First-principles data

In7GeIrO8 in F-43m, no. 216 was studied in r2SCAN meta-GGA, where its four-phonon contribution to the total scattering rate of heat-carrying phonons at 300 K (BTE, r2SCAN) equals 11 %.
Within r²SCAN with spin-orbit coupling, HgTh2N2Se2 in P4_2/nmc, no. 137 is found to have a VBM spin splitting (r2SCAN) of 0.000 meV, a Rashba parameter at the VBM (r2SCAN) of 0.00 eV Å, a CB-edge spin splitting Δ_c from r2SCAN of 0.000 meV, a CBM Rashba splitting parameter calculated with r²SCAN of 0.00 eV Å and a valence-band-edge valley splitting calculated with r²SCAN of 0.000 meV.
Within an optimally tuned hybrid with spin-orbit coupling, LiCdAsS3 in Cc is found to have a theoretical band-gap energy of 3.47 eV.
CsSnBr3 (cesium tin tribromide) in Imma, no. 74 was studied in r²SCAN+rVV10, where its cell volume per atom equals 38.2 A^3/atom.
Yb2InSn2 in P4bm was studied in r2SCAN meta-GGA, where its modulus of rigidity equals 28.3 GPa and its Young's modulus E equals 70.9 GPa.
Within r²SCAN+rVV10, averaged at 300 K, orthorhombic indium(II) sulfide is found to have a ⟨m_h*⟩ of 0.45 m_e.
Within Boltzmann equation in r²SCAN+U, Ca2MgMoO6 in P21/c (temperature: 300) is found to have a κ_l,avg at T = 300 K from r²SCAN+U of 4.81 W/m·K, a κ_lat along the lowest-conductivity axis (T = 300 K, BTE, r²SCAN+U) of 4.48 W/m·K, a r2SCAN+U Boltzmann-transport phonon thermal conductivity anisotropy factor (highest/lowest direction) at T = 300 K of 1.17, a mean phonon Γ/ω (r2SCAN+U, 300 K) of 2.3 % and a wave-like tunneling fraction of the lattice thermal conductivity at 300 K from the Boltzmann transport equation with r2SCAN+U of 12 %.
Within r2SCAN meta-GGA, PdCuZn in Cmmm, no. 65 is found to have a cell volume per atom of 13.2 A^3/atom.